DFT results

## ordered PtGe0.5Si0.5 (Pmc2_1)
MACE-MPA-0 (machine-learned potential) results
frequency of the lowest Γ-point optical mode (negative values denote imaginary frequencies): 11.44 cm^-1

## Ti5IrGa2 (I4/mmm)
GGA-PBEsol results
frequency of the lowest Γ-point optical mode (negative values denote imaginary frequencies): 116.5 cm^-1

## Rb2AgAuH6 (I4/mmm)
GGA-PBEsol results
frequency of the lowest Γ-point optical mode (negative values denote imaginary frequencies): 51.14 cm^-1

## MgCu2GeSe4 (I-42m)
GGA-PBEsol results
frequency of the lowest Γ-point optical mode (negative values denote imaginary frequencies): 52.32 cm^-1

## PtPd5Ag4 (P4/mmm)
GGA-PBEsol results
frequency of the lowest Γ-point optical mode (negative values denote imaginary frequencies): 38.78 cm^-1

## La2Ni (C2/m)
r²SCAN results
remark: doubtful: it relaxed to a cell whose proportions differ from the given one's by over 8%
frequency of the lowest Γ-point optical mode (negative values denote imaginary frequencies): 47.13 cm^-1

## YCu3Ga2 (P6_3/mmc)
GGA-PBEsol results
frequency of the lowest Γ-point optical mode (negative values denote imaginary frequencies): 50.84 cm^-1

## Ti5In2Sb (I4/mmm)
GGA-PBEsol results
frequency of the lowest Γ-point optical mode (negative values denote imaginary frequencies): 101.7 cm^-1

## TiNb2Si6 (C222)
GGA-PBEsol results
frequency of the lowest Γ-point optical mode (negative values denote imaginary frequencies): 128.8 cm^-1

## AgCuAl2Te4 (I-42m)
GGA-PBEsol results
frequency of the lowest Γ-point optical mode (negative values denote imaginary frequencies): 45.55 cm^-1

## Ba2MgB2S6 (C2/m)
GGA-PBEsol results
frequency of the lowest Γ-point optical mode (negative values denote imaginary frequencies): 53.92 cm^-1

## Rh2Zn (I4/mmm)
GGA-PBEsol results
frequency of the lowest Γ-point optical mode (negative values denote imaginary frequencies): 152.4 cm^-1

## Hf3Se (I-4)
MACE-MPA-0 (machine-learned potential) results
frequency of the lowest Γ-point optical mode (negative values denote imaginary frequencies): 44.61 cm^-1

## CrMn2Si (P4/mmm)
MACE-MPA-0 (machine-learned potential) results
frequency of the lowest Γ-point optical mode (negative values denote imaginary frequencies): 147.1 cm^-1

## Co2NiCu2 (I4mm)
GGA-PBEsol results
frequency of the lowest Γ-point optical mode (negative values denote imaginary frequencies): 115.8 cm^-1

## CuBSe2 (Pna2_1)
GGA-PBEsol results
frequency of the lowest Γ-point optical mode (negative values denote imaginary frequencies): 72.43 cm^-1